Relaxed structures from a DFT study of EtOH adsorbed on bare IrO2(110)

They can include metastable forms and reference structures, such as a clean host or a free molecule. Learned potentials proposed many of the starting structures, and made any amorphous part.

A slab (C2H6Ir36O73), relaxed in r2SCAN+rVV10 with the first 36 atoms held:
117
Lattice="11.395 0 0 -4.3741 10.5221 0 0 0 30" pbc="T T F"
O 0 0 5
O 8.767 1.754 5
O 6.139 3.507 5
O 3.51 5.261 5
O 0.882 7.015 5
O -1.746 8.768 5
O 2.398 0.747 6.21
Ir 4.383 0.877 6.21
Ir 10.081 0.877 6.21
O 6.369 1.006 6.21
O -0.23 2.501 6.21
Ir 1.755 2.631 6.21
Ir 7.453 2.631 6.21
O 3.741 2.76 6.21
O 8.537 4.255 6.21
Ir -0.873 4.384 6.21
Ir 4.824 4.384 6.21
O 1.113 4.513 6.21
O 5.908 6.008 6.21
Ir 2.196 6.138 6.21
Ir 7.894 6.138 6.21
O -1.516 6.267 6.21
O 3.28 7.762 6.21
Ir -0.432 7.891 6.21
Ir 5.266 7.891 6.21
O 7.251 8.021 6.21
O 0.652 9.516 6.21
Ir -3.06 9.645 6.21
Ir 2.638 9.645 6.21
O 4.623 9.774 6.21
O 0 0 7.419
O 8.767 1.754 7.419
O 6.139 3.507 7.419
O 3.51 5.261 7.419
O 0.882 7.015 7.419
O -1.746 8.768 7.419
O 4.253 0.688 8.123
O 1.632 2.449 8.129
O -1 4.203 8.125
O 7.754 5.932 8.125
O 5.132 7.68 8.124
O 2.525 9.464 8.124
O 6.738 1.561 9.278
Ir 3.028 1.69 9.343
O 4.107 3.311 9.287
Ir 0.393 3.445 9.343
O 1.481 5.064 9.285
Ir 9.161 5.199 9.343
O -1.147 6.823 9.282
Ir 6.537 6.949 9.345
O 7.622 8.574 9.28
Ir 3.914 8.7 9.34
O 4.996 10.328 9.277
Ir 1.283 10.461 9.332
O 1.943 0.062 9.417
Ir 8.723 1.687 9.368
O -0.69 1.819 9.431
Ir 6.095 3.441 9.37
O 8.08 3.571 9.444
Ir 3.465 5.193 9.37
O 5.451 5.324 9.45
Ir 0.838 6.947 9.369
O 2.825 7.077 9.445
Ir -1.788 8.702 9.366
O 0.2 8.832 9.427
Ir 6.978 10.456 9.363
O 4.41 0.885 10.545
O 2.699 9.729 10.549
O 1.731 2.627 10.567
O -0.826 4.468 10.559
O 7.947 6.218 10.567
O 5.324 7.975 10.564
O 8.669 1.608 11.323
O 6.05 3.363 11.323
O 3.416 5.117 11.321
O 0.783 6.856 11.322
O -1.845 8.603 11.322
O 6.905 10.361 11.311
O 2.289 0.582 12.364
Ir 2.538 9.489 12.449
Ir 4.271 0.706 12.469
Ir 9.977 0.728 12.55
O -0.333 2.354 12.528
Ir 1.674 2.476 12.496
O 3.66 2.602 12.522
O 8.438 4.1 12.534
Ir -0.973 4.229 12.463
Ir 4.729 4.23 12.546
O 5.81 5.857 12.541
Ir 7.794 5.979 12.475
O 3.188 7.611 12.523
Ir 5.169 7.736 12.473
O 0.564 9.348 12.468
Ir -3.169 9.494 12.53
O 6.262 0.846 12.602
Ir 7.348 2.469 12.558
O 1.01 4.371 12.602
Ir 2.099 5.985 12.554
O -1.615 6.117 12.629
Ir -0.519 7.734 12.553
O 7.159 7.866 12.631
O 4.521 9.624 12.606
O 8.681 1.618 13.721
O 6.037 3.36 13.725
O 3.41 5.095 13.722
O 0.807 6.891 13.721
O -1.776 8.746 13.746
O 6.938 10.387 13.711
H 2.002 2.808 14.296
H -1.047 10.055 14.438
O 3.911 0.371 14.49
H 1.267 1.098 14.717
C 1.96 1.896 14.992
C 3.369 1.424 15.326
H 4.096 2.235 15.268
H 1.53 2.408 15.857
H 3.367 1.022 16.342

A slab (C2H6Ir36O73), relaxed in r2SCAN+rVV10 with the first 36 atoms held:
117
Lattice="11.395 0 0 -4.3741 10.5221 0 0 0 30" pbc="T T F"
O 0 0 5
O 8.767 1.754 5
O 6.139 3.507 5
O 3.51 5.261 5
O 0.882 7.015 5
O -1.746 8.768 5
O 2.398 0.747 6.21
Ir 4.383 0.877 6.21
Ir 10.081 0.877 6.21
O 6.369 1.006 6.21
O -0.23 2.501 6.21
Ir 1.755 2.631 6.21
Ir 7.453 2.631 6.21
O 3.741 2.76 6.21
O 8.537 4.255 6.21
Ir -0.873 4.384 6.21
Ir 4.824 4.384 6.21
O 1.113 4.513 6.21
O 5.908 6.008 6.21
Ir 2.196 6.138 6.21
Ir 7.894 6.138 6.21
O -1.516 6.267 6.21
O 3.28 7.762 6.21
Ir -0.432 7.891 6.21
Ir 5.266 7.891 6.21
O 7.251 8.021 6.21
O 0.652 9.516 6.21
Ir -3.06 9.645 6.21
Ir 2.638 9.645 6.21
O 4.623 9.774 6.21
O 0 0 7.419
O 8.767 1.754 7.419
O 6.139 3.507 7.419
O 3.51 5.261 7.419
O 0.882 7.015 7.419
O -1.746 8.768 7.419
O 4.271 0.716 8.126
O 1.621 2.434 8.126
O -0.996 4.191 8.126
O 7.795 5.987 8.128
O 5.145 7.715 8.124
O 2.538 9.491 8.131
O 6.745 1.564 9.293
Ir 3.027 1.7 9.343
O 4.114 3.324 9.292
Ir 0.405 3.451 9.346
O 1.49 5.075 9.291
Ir 9.175 5.204 9.342
O -1.138 6.831 9.287
Ir 6.536 6.961 9.339
O 7.621 8.585 9.291
Ir 3.92 8.708 9.348
O 4.997 10.332 9.297
Ir 1.284 10.466 9.342
O 1.947 0.072 9.433
Ir 8.729 1.695 9.367
O -0.681 1.827 9.439
Ir 6.1 3.449 9.364
O 8.087 3.579 9.434
Ir 3.473 5.202 9.372
O 5.46 5.33 9.419
Ir 0.846 6.957 9.361
O 2.831 7.084 9.41
Ir -1.786 8.71 9.367
O 0.198 8.843 9.419
Ir 6.983 10.466 9.368
O 4.435 0.961 10.555
O 1.808 2.71 10.569
O -0.814 4.473 10.563
O 7.949 6.221 10.555
O 5.264 7.859 10.558
O 2.609 9.628 10.566
O 8.693 1.635 11.317
O 6.066 3.372 11.315
O 3.428 5.122 11.34
O 0.78 6.886 11.31
O -1.832 8.648 11.32
O 6.949 10.404 11.32
O 3.197 7.627 12.401
O 2.32 0.621 12.534
Ir 4.303 0.745 12.459
Ir 10.008 0.755 12.542
O -0.31 2.382 12.539
Ir 1.675 2.502 12.481
Ir 7.38 2.5 12.549
O 8.458 4.135 12.53
Ir 4.779 4.232 12.546
Ir -0.955 4.259 12.472
O 5.834 5.867 12.523
Ir 2.082 6.032 12.529
Ir 7.803 6.014 12.461
Ir -0.524 7.774 12.55
Ir 5.172 7.758 12.526
O 0.572 9.394 12.534
Ir 2.581 9.52 12.504
O 4.565 9.65 12.511
O 6.288 0.889 12.585
O 3.664 2.626 12.621
O 1.029 4.389 12.633
O -1.606 6.147 12.599
O 7.15 7.896 12.595
Ir -3.148 9.516 12.555
O 8.689 1.619 13.717
O 6.086 3.389 13.718
O 0.807 6.913 13.709
O -1.815 8.663 13.717
O 6.952 10.427 13.72
O 3.442 5.157 13.828
H 3.915 5.864 14.315
H 2.863 9.899 14.27
O 4.935 7.558 14.459
H 2.303 8.145 14.77
C 2.953 8.993 14.983
H 5.057 9.52 15.094
C 4.422 8.635 15.22
H 2.537 9.513 15.852
H 4.503 8.316 16.266

A slab (C2H6Ir36O73), relaxed in r2SCAN+rVV10 with the first 36 atoms held:
117
Lattice="11.395 0 0 -4.3741 10.5221 0 0 0 30" pbc="T T F"
O 0 0 5
O 8.767 1.754 5
O 6.139 3.507 5
O 3.51 5.261 5
O 0.882 7.015 5
O -1.746 8.768 5
O 2.398 0.747 6.21
Ir 4.383 0.877 6.21
Ir 10.081 0.877 6.21
O 6.369 1.006 6.21
O -0.23 2.501 6.21
Ir 1.755 2.631 6.21
Ir 7.453 2.631 6.21
O 3.741 2.76 6.21
O 8.537 4.255 6.21
Ir -0.873 4.384 6.21
Ir 4.824 4.384 6.21
O 1.113 4.513 6.21
O 5.908 6.008 6.21
Ir 2.196 6.138 6.21
Ir 7.894 6.138 6.21
O -1.516 6.267 6.21
O 3.28 7.762 6.21
Ir -0.432 7.891 6.21
Ir 5.266 7.891 6.21
O 7.251 8.021 6.21
O 0.652 9.516 6.21
Ir -3.06 9.645 6.21
Ir 2.638 9.645 6.21
O 4.623 9.774 6.21
O 0 0 7.419
O 8.767 1.754 7.419
O 6.139 3.507 7.419
O 3.51 5.261 7.419
O 0.882 7.015 7.419
O -1.746 8.768 7.419
O 4.233 0.654 8.121
O 1.632 2.442 8.128
O -1.022 4.171 8.123
O 7.75 5.924 8.125
O 5.125 7.674 8.124
O 2.514 9.46 8.127
O 6.732 1.556 9.271
Ir 3.031 1.684 9.341
O 4.109 3.307 9.274
Ir 0.39 3.439 9.339
O 1.476 5.063 9.271
Ir 9.158 5.191 9.344
O -1.152 6.815 9.274
Ir 6.533 6.943 9.344
O 7.617 8.568 9.274
Ir 3.907 8.695 9.34
O 4.99 10.322 9.27
Ir 1.274 10.457 9.338
O 1.938 0.058 9.433
Ir 8.717 1.68 9.368
O -0.692 1.811 9.446
Ir 6.09 3.435 9.369
Ir 3.461 5.188 9.368
Ir 0.832 6.942 9.366
O 2.819 7.072 9.448
Ir -1.794 8.695 9.367
O 0.193 8.826 9.436
Ir 6.972 10.449 9.364
O 8.076 3.564 9.451
O 5.447 5.318 9.452
O 4.399 0.888 10.558
O 1.804 2.718 10.553
O -0.823 4.463 10.56
O 7.945 6.216 10.567
O 5.318 7.969 10.562
O 2.697 9.729 10.554
O 8.649 1.584 11.319
O 6.027 3.338 11.32
O 3.4 5.095 11.319
O 0.769 6.83 11.315
O -1.862 8.588 11.323
O 6.888 10.344 11.31
O 2.263 0.574 12.377
Ir 1.641 2.456 12.449
O 0.549 9.327 12.448
Ir 2.522 9.473 12.45
Ir 4.25 0.686 12.494
Ir 9.963 0.711 12.548
O -0.345 2.336 12.501
O 8.422 4.083 12.513
Ir -0.99 4.213 12.463
Ir 4.71 4.21 12.547
O 5.796 5.839 12.517
Ir 7.778 5.963 12.471
O 3.172 7.596 12.507
Ir -0.529 7.711 12.543
Ir 5.153 7.718 12.466
Ir -3.189 9.485 12.532
O 6.241 0.828 12.62
Ir 7.333 2.453 12.553
O 3.625 2.583 12.592
O 1 4.341 12.625
Ir 2.087 5.965 12.551
O -1.631 6.1 12.634
O 7.142 7.85 12.638
O 4.506 9.605 12.619
O 8.671 1.611 13.715
O 6.047 3.373 13.717
O 3.413 5.109 13.716
O 0.795 6.873 13.712
O 6.937 10.396 13.707
O -1.786 8.716 13.753
H -1.078 9.816 14.299
O 3.854 0.206 14.478
H 2.314 1.618 14.641
C 3.064 1.102 15.284
H 4.554 2.654 15.268
H 2.489 0.477 15.971
C 3.946 2.097 15.982
H 3.332 2.807 16.538
H 4.612 1.586 16.678

A slab (C2H6Ir36O73), relaxed in rev-vdW-DF2 with the first 36 atoms held:
117
Lattice="11.4679 0 0 -4.4021 10.5894 0 0 0 30.192" pbc="T T F"
O 0 0 5.032
O 8.823 1.765 5.032
O 6.178 3.529 5.032
O 3.533 5.295 5.032
O 0.888 7.06 5.032
O -1.757 8.824 5.032
O 2.413 0.752 6.25
Ir 4.411 0.883 6.25
Ir 10.146 0.883 6.25
O 6.41 1.012 6.25
O -0.232 2.517 6.25
Ir 1.766 2.648 6.25
Ir 7.501 2.648 6.25
O 3.765 2.778 6.25
O 8.592 4.282 6.25
Ir -0.879 4.412 6.25
Ir 4.855 4.412 6.25
O 1.12 4.542 6.25
O 5.946 6.046 6.25
Ir 2.21 6.177 6.25
Ir 7.944 6.177 6.25
O -1.526 6.307 6.25
O 3.301 7.812 6.25
Ir -0.435 7.941 6.25
Ir 5.3 7.941 6.25
O 7.297 8.072 6.25
O 0.656 9.577 6.25
Ir -3.08 9.707 6.25
Ir 2.655 9.707 6.25
O 4.653 9.837 6.25
O 0 0 7.467
O 8.823 1.765 7.467
O 6.178 3.529 7.467
O 3.533 5.295 7.467
O 0.888 7.06 7.467
O -1.757 8.824 7.467
O 4.242 0.64 8.193
O 1.608 2.407 8.2
O -1.039 4.174 8.192
O 7.782 5.936 8.191
O 5.141 7.695 8.19
O 2.502 9.473 8.191
O 6.769 1.552 9.324
O 4.121 3.312 9.334
O 1.477 5.077 9.331
O -1.167 6.846 9.327
O 7.658 8.609 9.325
O 5.014 10.375 9.322
Ir 3.035 1.681 9.415
Ir 8.766 1.678 9.431
Ir 0.38 3.448 9.412
Ir 6.121 3.443 9.433
Ir 3.474 5.207 9.433
Ir 9.206 5.212 9.41
Ir 0.83 6.972 9.432
Ir 6.566 6.974 9.412
Ir -1.813 8.738 9.428
Ir 3.925 8.735 9.407
Ir 1.279 10.507 9.401
Ir 7.009 10.503 9.426
O 1.941 0.041 9.502
O -0.708 1.809 9.518
O 8.118 3.574 9.528
O 5.473 5.337 9.532
O 2.829 7.102 9.529
O 0.187 8.868 9.512
O 4.437 0.885 10.626
O 1.746 2.654 10.645
O -0.841 4.488 10.632
O 7.988 6.245 10.638
O 5.35 8.012 10.636
O 2.712 9.779 10.62
O 8.702 1.587 11.401
O 6.07 3.355 11.4
O 3.419 5.12 11.399
O 0.768 6.866 11.399
O -1.879 8.622 11.398
O 6.925 10.392 11.387
O 2.282 0.554 12.44
Ir 2.534 9.512 12.544
Ir 4.277 0.674 12.557
Ir 10.017 0.696 12.635
O -0.358 2.339 12.627
Ir 1.66 2.457 12.579
Ir 7.372 2.451 12.645
O 3.658 2.58 12.615
O 8.472 4.098 12.648
Ir -1.004 4.222 12.561
Ir 4.738 4.223 12.632
Ir 2.091 5.989 12.641
Ir 7.821 5.983 12.574
O 3.191 7.629 12.635
Ir -0.545 7.747 12.637
Ir 5.18 7.749 12.572
O 0.55 9.373 12.56
Ir -3.214 9.518 12.613
O 6.279 0.81 12.704
O 0.989 4.361 12.708
O 5.829 5.864 12.654
O -1.651 6.118 12.736
O 7.18 7.878 12.736
O 4.525 9.645 12.714
O 8.714 1.593 13.814
O 6.051 3.343 13.818
O 3.408 5.09 13.815
O 0.789 6.901 13.814
O -1.807 8.773 13.838
O 6.962 10.421 13.802
H 1.995 2.751 14.408
H -1.086 10.048 14.514
O 3.908 0.314 14.582
H 1.245 1.047 14.853
C 1.956 1.842 15.121
C 3.367 1.357 15.442
H 4.102 2.172 15.404
H 1.538 2.371 15.995
H 3.365 0.929 16.457

A slab (C2H6Ir36O73), relaxed in vdW-DF2 with the first 36 atoms held:
117
Lattice="11.7722 0 0 -4.5189 10.8703 0 0 0 30.993" pbc="T T F"
O 0 0 5.166
O 9.057 1.812 5.166
O 6.342 3.623 5.166
O 3.626 5.435 5.166
O 0.911 7.247 5.166
O -1.804 9.058 5.166
O 2.477 0.772 6.416
Ir 4.528 0.906 6.416
Ir 10.415 0.906 6.416
O 6.58 1.039 6.416
O -0.238 2.584 6.416
Ir 1.813 2.718 6.416
Ir 7.7 2.718 6.416
O 3.865 2.851 6.416
O 8.82 4.396 6.416
Ir -0.902 4.529 6.416
Ir 4.984 4.529 6.416
O 1.15 4.662 6.416
O 6.104 6.207 6.416
Ir 2.269 6.341 6.416
Ir 8.155 6.341 6.416
O -1.566 6.474 6.416
O 3.389 8.019 6.416
Ir -0.446 8.152 6.416
Ir 5.44 8.152 6.416
O 7.491 8.287 6.416
O 0.674 9.831 6.416
Ir -3.161 9.964 6.416
Ir 2.725 9.964 6.416
O 4.776 10.098 6.416
O 0 0 7.665
O 9.057 1.812 7.665
O 6.342 3.623 7.665
O 3.626 5.435 7.665
O 0.911 7.247 7.665
O -1.804 9.058 7.665
O 4.382 0.689 8.416
O 1.679 2.51 8.421
O -1.047 4.317 8.414
O 8.016 6.133 8.415
O 5.303 7.941 8.414
O 2.587 9.763 8.418
O 6.96 1.612 9.598
O 4.247 3.421 9.6
O 1.529 5.235 9.596
O -1.185 7.046 9.597
O 7.873 8.857 9.597
O 5.159 10.669 9.595
Ir 3.133 1.747 9.67
Ir 9.012 1.744 9.689
Ir 0.406 3.561 9.667
Ir 6.298 3.556 9.689
Ir 3.581 5.367 9.688
Ir 9.467 5.37 9.669
Ir 0.866 7.179 9.686
Ir 6.754 7.18 9.67
Ir -1.848 8.991 9.686
Ir 4.042 8.989 9.666
Ir 1.324 10.809 9.667
Ir 7.208 10.803 9.684
O 2.007 0.067 9.756
O -0.71 1.879 9.767
O 8.349 3.691 9.772
O 5.634 5.503 9.772
O 2.919 7.314 9.769
O 0.205 9.126 9.759
O 4.548 0.922 10.932
O 1.85 2.797 10.923
O -0.858 4.606 10.928
O 8.203 6.414 10.933
O 5.491 8.223 10.93
O 2.784 10.039 10.919
O 8.961 1.669 11.713
O 6.252 3.484 11.712
O 3.535 5.297 11.71
O 0.815 7.089 11.708
O -1.907 8.897 11.71
O 7.142 10.715 11.704
O 2.363 0.622 12.86
Ir 4.422 0.739 12.918
Ir 1.712 2.566 12.889
Ir -1.007 4.378 12.915
Ir 8.054 6.187 12.924
Ir 5.342 7.998 12.92
O 0.592 9.662 12.911
Ir 2.629 9.807 12.895
Ir 10.312 0.756 12.993
O 6.479 0.875 13.046
O -0.339 2.443 12.984
Ir 7.596 2.561 12.997
O 3.764 2.696 13.007
O 8.72 4.251 13.011
Ir 4.885 4.377 12.988
O 6.01 6.061 13.011
Ir 2.172 6.188 12.995
O 3.299 7.873 12.999
Ir -0.538 7.995 12.987
Ir -3.269 9.815 12.977
O 1.044 4.51 13.068
O -1.67 6.324 13.087
O 7.395 8.133 13.087
O 4.673 9.942 13.075
O 8.969 1.678 14.19
O 6.234 3.467 14.196
O 3.533 5.284 14.19
O 0.829 7.12 14.187
O -1.837 9.016 14.207
O 7.179 10.75 14.184
O 4.21 0.369 15.039
H 2.107 2.42 15.127
H -0.914 10.445 15.072
H 4.481 2.25 15.822
H 1.684 0.918 15.993
C 3.823 1.41 16.038
C 2.344 1.786 16.006
H 2.109 2.401 16.877
H 4.087 0.983 17.006

A slab (C2H6Ir36O73), relaxed in rev-vdW-DF2 with the first 36 atoms held:
117
Lattice="11.4679 0 0 -4.4021 10.5894 0 0 0 30.192" pbc="T T F"
O 0 0 5.032
O 8.823 1.765 5.032
O 6.178 3.529 5.032
O 3.533 5.295 5.032
O 0.888 7.06 5.032
O -1.757 8.824 5.032
O 2.413 0.752 6.25
Ir 4.411 0.883 6.25
Ir 10.146 0.883 6.25
O 6.41 1.012 6.25
O -0.232 2.517 6.25
Ir 1.766 2.648 6.25
Ir 7.501 2.648 6.25
O 3.765 2.778 6.25
O 8.592 4.282 6.25
Ir -0.879 4.412 6.25
Ir 4.855 4.412 6.25
O 1.12 4.542 6.25
O 5.946 6.046 6.25
Ir 2.21 6.177 6.25
Ir 7.944 6.177 6.25
O -1.526 6.307 6.25
O 3.301 7.812 6.25
Ir -0.435 7.941 6.25
Ir 5.3 7.941 6.25
O 7.297 8.072 6.25
O 0.656 9.577 6.25
Ir -3.08 9.707 6.25
Ir 2.655 9.707 6.25
O 4.653 9.837 6.25
O 0 0 7.467
O 8.823 1.765 7.467
O 6.178 3.529 7.467
O 3.533 5.295 7.467
O 0.888 7.06 7.467
O -1.757 8.824 7.467
O 4.259 0.656 8.193
O 1.606 2.411 8.191
O -1.03 4.177 8.191
O 7.803 5.966 8.194
O 5.133 7.704 8.195
O 2.512 9.483 8.202
O 6.773 1.553 9.336
O 4.126 3.323 9.334
O 1.486 5.086 9.334
O -1.16 6.853 9.33
O 7.655 8.618 9.335
O 5.015 10.376 9.341
Ir 3.032 1.689 9.41
Ir 8.77 1.684 9.43
Ir 6.124 3.449 9.427
Ir 0.393 3.452 9.412
Ir 3.481 5.214 9.434
Ir 9.219 5.215 9.409
Ir 0.837 6.98 9.423
Ir 6.565 6.983 9.408
Ir -1.812 8.745 9.43
Ir 3.931 8.742 9.419
Ir 1.275 10.513 9.411
Ir 7.014 10.511 9.432
O 1.944 0.05 9.52
O -0.701 1.816 9.523
O 8.124 3.579 9.52
O 5.48 5.341 9.507
O 2.833 7.105 9.497
O 0.183 8.876 9.509
O 4.456 0.963 10.628
O 1.812 2.718 10.639
O -0.825 4.49 10.635
O 7.999 6.253 10.627
O 5.294 7.898 10.639
O 2.629 9.701 10.645
O 8.726 1.612 11.395
O 6.08 3.357 11.394
O 3.425 5.115 11.415
O 0.758 6.89 11.387
O -1.869 8.668 11.399
O 6.971 10.436 11.398
O 3.19 7.64 12.475
O 2.311 0.593 12.648
Ir 4.302 0.713 12.556
Ir 10.048 0.723 12.629
Ir 1.66 2.481 12.578
Ir 7.403 2.478 12.637
O 8.493 4.126 12.642
Ir -0.985 4.247 12.57
Ir 4.784 4.22 12.63
O 5.851 5.865 12.614
Ir 2.07 6.029 12.612
Ir 7.83 6.011 12.555
Ir -0.554 7.784 12.636
Ir 5.18 7.767 12.614
O 0.549 9.421 12.63
Ir -3.193 9.539 12.643
Ir 2.568 9.544 12.588
O 4.566 9.67 12.605
O 6.298 0.854 12.692
O -0.333 2.364 12.652
O 3.66 2.603 12.729
O 1.01 4.377 12.739
O -1.643 6.143 12.708
O 7.171 7.902 12.699
O 8.718 1.589 13.811
O 6.101 3.373 13.812
O 0.789 6.922 13.801
O -1.851 8.681 13.812
O 6.967 10.45 13.815
O 3.443 5.16 13.918
H 3.923 5.884 14.402
H 2.862 9.897 14.379
O 4.919 7.542 14.557
H 2.282 8.15 14.905
C 2.949 8.997 15.112
H 5.07 9.505 15.221
C 4.418 8.621 15.338
H 2.543 9.536 15.985
H 4.502 8.285 16.387

A slab (C2H6Ir36O73), relaxed in vdW-DF2 with the first 36 atoms held:
117
Lattice="11.7722 0 0 -4.5189 10.8703 0 0 0 30.993" pbc="T T F"
O 0 0 5.166
O 9.057 1.812 5.166
O 6.342 3.623 5.166
O 3.626 5.435 5.166
O 0.911 7.247 5.166
O -1.804 9.058 5.166
O 2.477 0.772 6.416
Ir 4.528 0.906 6.416
Ir 10.415 0.906 6.416
O 6.58 1.039 6.416
O -0.238 2.584 6.416
Ir 1.813 2.718 6.416
Ir 7.7 2.718 6.416
O 3.865 2.851 6.416
O 8.82 4.396 6.416
Ir -0.902 4.529 6.416
Ir 4.984 4.529 6.416
O 1.15 4.662 6.416
O 6.104 6.207 6.416
Ir 2.269 6.341 6.416
Ir 8.155 6.341 6.416
O -1.566 6.474 6.416
O 3.389 8.019 6.416
Ir -0.446 8.152 6.416
Ir 5.44 8.152 6.416
O 7.491 8.287 6.416
O 0.674 9.831 6.416
Ir -3.161 9.964 6.416
Ir 2.725 9.964 6.416
O 4.776 10.098 6.416
O 0 0 7.665
O 9.057 1.812 7.665
O 6.342 3.623 7.665
O 3.626 5.435 7.665
O 0.911 7.247 7.665
O -1.804 9.058 7.665
O 4.392 0.703 8.415
O 1.677 2.515 8.416
O -1.033 4.329 8.415
O 8.029 6.16 8.42
O 5.291 7.936 8.419
O 2.604 9.771 8.425
O 6.964 1.614 9.602
O 4.246 3.428 9.605
O 1.536 5.237 9.606
O -1.181 7.051 9.601
O 7.868 8.864 9.605
O 5.163 10.669 9.607
Ir 9.015 1.748 9.685
Ir 3.127 1.752 9.67
Ir 0.416 3.562 9.671
Ir 6.298 3.561 9.681
Ir 3.585 5.371 9.694
Ir 9.473 5.372 9.667
Ir 0.872 7.183 9.679
Ir 6.748 7.191 9.672
O 2.922 7.316 9.749
Ir -1.847 8.995 9.685
Ir 4.053 8.993 9.677
Ir 1.322 10.811 9.668
Ir 7.213 10.809 9.686
O 2.01 0.072 9.762
O -0.705 1.885 9.763
O 8.352 3.695 9.761
O 5.636 5.504 9.755
O 0.204 9.131 9.756
O 4.574 0.985 10.925
O 1.86 2.789 10.935
O -0.851 4.604 10.929
O 8.21 6.416 10.924
O 5.437 8.124 10.942
O 2.74 10.014 10.931
O 8.981 1.689 11.704
O 6.265 3.479 11.703
O 3.537 5.287 11.732
O 0.804 7.11 11.698
O -1.897 8.931 11.708
O 7.177 10.749 11.706
Ir 4.439 0.768 12.908
Ir 1.728 2.585 12.929
Ir -0.99 4.395 12.918
Ir 8.06 6.204 12.905
O 3.293 7.883 12.86
Ir 2.649 9.829 12.905
O 2.395 0.646 13.009
Ir 10.335 0.776 12.98
O -0.318 2.461 13.008
Ir 7.624 2.575 12.99
O 8.74 4.269 13.003
Ir 4.939 4.363 12.981
O 6.033 6.05 12.971
Ir 2.142 6.23 12.968
Ir -0.548 8.026 12.988
Ir 5.343 8.008 12.982
O 7.386 8.147 13.042
O 0.585 9.705 12.979
Ir -3.255 9.83 12.992
O 4.7 9.965 12.981
O 6.492 0.903 13.055
O 3.782 2.708 13.084
O 1.057 4.531 13.091
O -1.664 6.341 13.064
O 8.981 1.678 14.184
O 6.283 3.489 14.185
O 0.831 7.148 14.177
O -1.881 8.945 14.184
O 7.173 10.758 14.188
O 3.543 5.303 14.309
H 4.012 5.989 14.834
H 2.951 9.806 14.933
O 5.148 7.768 14.967
H 5.335 9.748 15.616
H 2.608 8.278 15.812
C 4.742 8.855 15.833
C 3.237 9.167 15.82
H 2.97 9.805 16.666
H 5 8.517 16.844
